DFT results

We ran HSE on a substitutional antimony impurity at the silicon site in orthorhombic Ge1 Si1 Sn2 (I212121) (25% Sb-doped) and found that its calculated energy of the lowest unoccupied state relative to the highest occupied state is 0.000 eV.

When a substitutional rhodium impurity at the copper site in hexagonal C1 Cu1 N1 S1 (P63mc) (5.56% Rh-doped) is calculated with HSE, the calculated energy of the lowest unoccupied state relative to the highest occupied state is 1.971 eV, the total magnetization of the cell is 2 μ_B and the maximum site-projected spin moment is 1.292 μ_B.